Compound	Space group	Case	Theory	Remark	Formation energy E_f [eV]
Rb2NaVF6	Fm-3m	neutral F vacancy, 30-atom cell, from the pure elements	r2SCAN	doubtful: it includes the strain energy of another functional's geometry	5.35
SnGe5Se5Te	P3m1	neutral Sn vacancy, 48-atom cell, from the pure elements	PET-MAD-S 1.6 (machine-learned potential)	doubtful: it relaxed to a cell whose proportions differ from the given one's by over 8%	0.08
cubic MnAu2Ga	Fm-3m	point defect V_Ga^{0}, vs. pure elements, 32 atoms/cell	r2SCAN	-	0.70
tetragonal ScIn	P4/mmm	point defect V_Sc^{0}, Sc-rich limit, 32-atom supercell	HSE06	doubtful: it includes the strain energy of another functional's geometry	1.28